First-principles data

Crystal, Symmetry, System, Theory, Result
Zn₃Hg₃Mg₂S₈, No. 156, -, PET-OMAD-S (machine-learned potential), compression modulus 62 GPa
Al₂PBr, -, sheet, HSE06@PBE, ionization potential 5.15 eV
InSbPAs, No. 25, on the lattice of InGaPAs, GGA-PBEsol, average DOS within approximately ±0.2 eV of the Fermi level 0.474 states/eV per atom; mean Fermi velocity ⟨v_F⟩ 5.672 10⁵ m/s
Nb3Mo3Al2, R32, -2% biaxial strain in the (0001) plane, GGA-PBE, calculated band-gap energy 0.00 eV